Calculated properties

According to optB88-vdW//rev-vdW-DF2, CH3O on Rh(111) with 1.9 preadsorbed MeCp ligands per nm² (supercell area of 1.57 nm²) (remark: the same calculation in rev-vdW-DF2 missed its lab check on clean surfaces) has a formation energy taking CH4(g), H2O(g) and H2(g) as reference states of 0.88 eV.